Nb₂TaSiGe₅ (C2), (001) in-plane biaxial strain of +1.2% by r²SCAN+SOC -> calculated band gap 0.00 eV